Simulation summary

According to r²SCAN, the (110) surface of Cr4GeS8 in F-43m (S (out of CrS2) termination above CrS (out of CrS2) and Cr2GeS4, from the bulk band edges) has an electron affinity of 5.4 eV.
At the r²SCAN+rVV10 level, niobium nickel selenide (Nb2NiSe5) in Cmcm shows an exfoliation energy of 20.9 meV/Å², an exfoliation energy of 71 meV/atom, a layer states at Fermi level of 0.23 per eV per atom, a layer band overlap of 0.06 eV and a layer work function of 5.29 eV.
At the r²SCAN level, the (211) surface of CeAu4Zn2 intermetallic in I4/mmm (Au termination above Zn) shows a work function of 3.9 eV.
At the r²SCAN level, the (100) surface of niobium chromium phosphide (NbCrP) in Pnma (P termination above Cr) shows a surface energy of 2.4 J/m².
At the r²SCAN level, the (110) surface of AlCr2B2 MAB phase (Cr termination above B) shows a tensile surface stress averaged over directions of 0.9 N/m.
According to HSE, substitutional Li on the Sr site (Li(Sr)) in barium strontium oxide (Ba3SrO4) in Cmmm has a transition level above valence band (+1/-1) of 0.39 eV and a transition level below conduction band (+1/-1) of 3.00 eV.
According to HSE, the (10-14) surface of MgSnF6 (magnesium hexafluorostannate) in R-3 (a half layer of F termination above a half layer of F and MgSnF2, from the bulk band edges) has an ionization potential of 12.6 eV.
According to HSE, substitutional Li on the Sr site (Li(Sr)) in ZnSrAsF in P4/nmm has a transition level above valence band (0/-1) of 0.04 eV and a transition level below conduction band (0/-1) of 1.46 eV.